crystal	system	theory	remark	result
amorphous 2:3:1 indium-gallium-zinc oxide	Ga atom (bonded to 4 O; 3.82 Å from the defect) at an O vacancy (charge 0; the missing O was bonded to 2 Ga and 1 Zn; nearest metals Ga at 1.6 Å, Ga at 1.7 Å, Zn at 2.7 Å, Ga at 3.4 Å and Zn at 3.5 Å)	HSE06 on r2SCAN geometries	such values missed their lab check; a learned potential made the glass	quadrupole coupling C_Q of ⁷¹Ga 12.6 MHz
glassy Ga<sub>2</sub>O<sub>3</sub>	Ga atom (bonded to 5 O; 3.63 Å from the defect) at an O vacancy (charge +2; the missing O was bonded to 3 Ga; nearest metals Ga at 2.1 Å, Ga at 2.2 Å, Ga at 3.0 Å, Ga at 3.1 Å and Ga at 3.3 Å)	r2SCAN	such values missed their lab check; a learned potential made the glass; the sign means little, as η is near 1	quadrupole coupling C_Q of ⁷¹Ga 17.1 MHz; field-gradient asymmetry η 1
amorphous In-Ga-O with In:Ga = 1:2	Ga atom (bonded to 4 O; 2.98 Å from the defect) at interstitial H (charge -1; as H on metal; nearest metals In at 1.7 Å, In at 2.3 Å, Ga at 3.0 Å, In at 3.1 Å and Ga at 3.1 Å)	r2SCAN	such values missed their lab check; a learned potential made the glass; usually not the lowest form at this charge	quadrupole coupling C_Q of ⁷¹Ga -23.1 MHz; field-gradient asymmetry η 0.35
amorphous Ga-Zn-O with Ga:Zn = 2:1	Ga atom (bonded to 4 O; 3.83 Å from the defect) at interstitial H (charge -1; as H on metal; nearest metals Ga at 1.5 Å, Ga at 2.5 Å, Ga at 2.8 Å, Ga at 3.0 Å and Ga at 3.1 Å)	r2SCAN	such values missed their lab check; a learned potential made the glass; usually not the lowest form at this charge	quadrupole coupling C_Q of ⁷¹Ga 15.5 MHz; field-gradient asymmetry η 0.80
amorphous 1:4:1 indium-gallium-zinc oxide	Ga atom (neighbours O at 1.84, 1.88, 1.94 and 1.94 Å; nearest metal Ga at 3.17 Å; 1.95 Å from the defect) at an O vacancy (charge +2; the missing O was bonded to 2 Ga and 2 Zn; nearest metals Ga at 2.0 Å, Zn at 2.4 Å, Ga at 2.8 Å, Zn at 2.9 Å and Zn at 3.3 Å)	LAK on r2SCAN geometries	such values missed their lab check; a learned potential made the glass	quadrupole coupling C_Q of ⁷¹Ga 41.9 MHz; field-gradient asymmetry η 0.17
amorphous In-Ga-O with In:Ga = 1:5	Ga atom (bonded to 4 O; 3.16 Å from the defect) (the lower in coupling of 2 such) at an O vacancy with two H 4.2 and 7.2 Å away (charge +2; as one H on metal and a hydroxyl; the missing O was bonded to 3 Ga; the metals nearest to the vacant site are Ga at 1.9 Å, Ga at 2.2 Å, Ga at 2.3 Å, Ga at 3.0 Å and Ga at 3.0 Å)	r2SCAN	such values missed their lab check; a learned potential made the glass	quadrupole coupling C_Q of ⁷¹Ga -20.1 MHz; field-gradient asymmetry η 0.84
amorphous Ga-Zn oxide (Ga:Zn = 5:1)	Ga atom (bonded to 4 O; 3.31 Å from the defect) at interstitial H (charge -1; as H on metal; nearest metals Ga at 1.7 Å, Zn at 1.7 Å, Ga at 3.0 Å, Ga at 3.1 Å and Ga at 3.2 Å)	r2SCAN	such values missed their lab check; a learned potential made the glass; usually not the lowest form at this charge; includes a lasting rearrangement of the glass	quadrupole coupling C_Q of ⁷¹Ga -18.2 MHz; field-gradient asymmetry η 0.64
amorphous In-Ga-O with In:Ga = 2:1	Ga atom (bonded to 5 O; 3.58 Å from the defect) at interstitial H (charge -1; as H on metal; nearest metals In at 1.9 Å, In at 2.3 Å, Ga at 3.0 Å, Ga at 3.1 Å and In at 3.2 Å)	r2SCAN	such values missed their lab check; a learned potential made the glass; usually not the lowest form at this charge	quadrupole coupling C_Q of ⁷¹Ga 13.8 MHz; field-gradient asymmetry η 0.66
amorphous Ga-Zn oxide (Ga:Zn = 1:2)	Ga atom (bonded to 5 O; 3.75 Å from the defect) at an O vacancy (charge 0; the missing O was bonded to 4 Zn; nearest metals Zn at 1.4 Å, Zn at 1.4 Å, Zn at 1.7 Å, Zn at 3.1 Å and Zn at 3.4 Å)	HSE06 on r2SCAN geometries	such values missed their lab check; a learned potential made the glass	quadrupole coupling C_Q of ⁷¹Ga 22.2 MHz
amorphous In-Ga-O with In:Ga = 1:1	Ga atom (bonded to 4 O; 3.67 Å from the defect) at an O vacancy holding one H (charge -1; as H on metal; the missing O was bonded to 2 In and 1 Ga; nearest metals Ga at 1.9 Å, In at 2.3 Å, In at 2.5 Å, In at 3.6 Å and Ga at 3.7 Å)	r2SCAN	such values missed their lab check; a learned potential made the glass; it may ionize in a larger cell; metals trap two of the electrons, and in HSE06 such forms are almost never as stable as charge +1	quadrupole coupling C_Q of ⁷¹Ga 18.0 MHz; field-gradient asymmetry η 0.74
amorphous In-Ga-Zn oxide (In:Ga:Zn = 1:2:1)	Ga atom (bonded to 4 O; to 5 O without the defect; 2.50 Å from the defect) at an O vacancy holding two H (charge +2; as one H on metal and a hydroxyl; the missing O was bonded to 2 In, 1 Ga and 1 Zn; nearest metals Zn at 2.0 Å, In at 2.2 Å, In at 2.3 Å, Ga at 2.5 Å and In at 3.4 Å)	HSE06 on r2SCAN geometries	such values missed their lab check; a learned potential made the glass	quadrupole coupling C_Q of ⁷¹Ga 14.2 MHz
amorphous Ga-Zn oxide (Ga:Zn = 1:1)	Ga atom (bonded to 4 O; 3.84 Å from the defect) at interstitial H (charge +1; as a hydroxyl; nearest metals Ga at 2.4 Å, Zn at 2.6 Å, Ga at 3.2 Å, Zn at 3.4 Å and Zn at 3.6 Å)	LAK on r2SCAN geometries	such values missed their lab check; a learned potential made the glass; includes a lasting rearrangement of the glass; the sign means little, as η is near 1	quadrupole coupling C_Q of ⁷¹Ga 5.6 MHz
amorphous In-Ga-Zn oxide (In:Ga:Zn = 1:3:6)	Ga atom (neighbours O at 1.80, 1.81, 1.85 and 1.86 Å; nearest metal Zn at 2.97 Å; 2.17 Å from the defect) at interstitial H (charge +1; as a hydroxyl; nearest metals Ga at 2.2 Å, Zn at 2.3 Å, Zn at 2.3 Å, Zn at 2.7 Å and Zn at 2.8 Å)	HSE06 on r2SCAN geometries	such values missed their lab check; a learned potential made the glass; includes a lasting rearrangement of the glass	quadrupole coupling C_Q of ⁷¹Ga 10.2 MHz; field-gradient asymmetry η 0.78